AlB3P3As in Pm / r²SCAN (remark: without LO-TO splitting) / ω_max(Γ): 764 cm⁻¹
Rh3Sb in I4/mmm / PET-OMat-S (machine-learned potential) (remark: without LO-TO splitting) / ω_max(Γ): 211 cm⁻¹
Cu2V in Immm / MACE-MPA-0 (machine-learned potential) (remark: without LO-TO splitting) / ω_max(Γ): 227 cm⁻¹
GaGeAs in R-3m, on the lattice of GaGeSb / GGA-PBEsol (remark: without LO-TO splitting) / ω_max(Γ): 238 cm⁻¹
ordered Ga0.5Al1.5BAs3 in P3m1 / PET-OMAD-S (machine-learned potential) (remark: without LO-TO splitting) / ω_max(Γ): 641 cm⁻¹
CuCoWTi in Pmmm, -1% uniaxial strain along [001] / HISS (remark: without LO-TO splitting) / ω_max(Γ): 357 cm⁻¹
KLa2FeO6 in R-3 / CHGNet 0.3.0+D3(BJ) (machine-learned potential) (remark: without LO-TO splitting) / ω_max(Γ): 623 cm⁻¹
Ti2PtAl3 in R-3m / SevenNet-0 (machine-learned potential) (remark: without LO-TO splitting) / ω_max(Γ): 484 cm⁻¹
MoSi2-type AlAu2, +1.6% uniaxial strain along [110], other dimensions held / r²SCAN (remark: without LO-TO splitting) / ω_max(Γ): 193 cm⁻¹
Sc2TiSnO7 in Cm / MACE-MPA-0 (machine-learned potential) (remark: without LO-TO splitting) / ω_max(Γ): 861 cm⁻¹
barium telluride in P63/mmc, at 1.5 GPa / r2SCAN+D4 (remark: without LO-TO splitting) / ω_max(Γ): 128 cm⁻¹
Heusler Co2MnSi in Fm-3m, +1.5% biaxial strain in the (110) plane / MACE-MPA-0 (machine-learned potential) (remark: without LO-TO splitting) / ω_max(Γ): 319 cm⁻¹
Cu2YLaS4 in P-3m1 / GGA-PBEsol (remark: without LO-TO splitting) / ω_max(Γ): 442 cm⁻¹
tantalum ditelluride in P63/mmc, on the lattice of VTe2 / r2SCAN+rVV10 (remark: without LO-TO splitting) / ω_max(Γ): 226 cm⁻¹
magnesium tin nitride in P3m1 / r²SCAN (remark: without LO-TO splitting) / ω_max(Γ): 674 cm⁻¹
TlCs4I4Cl in I4, -0.8% uniaxial strain along [100] / GGA-PBEsol (remark: without LO-TO splitting) / ω_max(Γ): 110 cm⁻¹